{"compound": "CuAl2", "space_group": "I4/mcm", "system": "free-standing 3.11 nm thick (110) film, 29 atomic layers, both faces Al-terminated and cut 1.35 Å above the next Al layer, 300 K, current along [001], by projection on atomic spheres", "method": "DFT (r2SCAN)", "share of the ballistic conductance (layer 7 from the top, Cu) [%]": 7.6, "share of the ballistic conductance (layer 8 from the top, Al) [%]": 1.5, "share of the ballistic conductance (layer 9 from the top, Al) [%]": 3.1, "share of the ballistic conductance (layer 10 from the top, Al) [%]": 1.5, "share of the ballistic conductance (layer 11 from the top, Cu) [%]": 7.8, "share of the ballistic conductance (layer 12 from the top, Al) [%]": 1.6}
{"compound": "RuAl", "space_group": "Pm-3m", "system": "free-standing 1.12 nm thick (111) film, 13 atomic layers, both faces Al-terminated, 300 K, current along [10-1], by projection on atomic spheres", "method": "DFT (r2SCAN)", "share of the ballistic conductance (layer 1 from the top, Al) [%]": 1.8, "share of the ballistic conductance (layer 2 from the top, Ru) [%]": 17.7, "share of the ballistic conductance (layer 3 from the top, Al) [%]": 0.5, "share of the ballistic conductance (layer 4 from the top, Ru) [%]": 14.7, "share of the ballistic conductance (layer 5 from the top, Al) [%]": 0.3, "share of the ballistic conductance (layer 6 from the top, Ru) [%]": 14.8}
{"compound": "niobium", "space_group": "Im3̄m, no. 229", "system": "free-standing (100) nanofilm (thickness 0.5 nm), 3 ML, T = 300 K, I ∥ [001], atomic-sphere projection", "method": "DFT (r2SCAN)", "share of the ballistic conductance (layer 1 from the top) [%]": 39.5, "share of the ballistic conductance (layer 2 from the top) [%]": 21.1}
{"compound": "tungsten", "space_group": "Im3̄m, no. 229", "system": "free-standing (110) nanofilm (thickness 2.92 nm), 13 ML, T = 300 K, I ∥ [11̄1̄], atomic-sphere projection", "method": "DFT (r2SCAN)", "share of the ballistic conductance (layer 7 from the top) [%]": 6.5}